Calculated properties

W2Co3PtNi2 (Pmm2), +1.5% uniaxial strain along [001], other dimensions held; r2SCAN meta-GGA; avg. NN distance r_NN 2.510 angstrom; minimum first-shell coordination distance d_min of Co 2.476 angstrom; maximum distance from Co to its first-shell neighbors 2.836 angstrom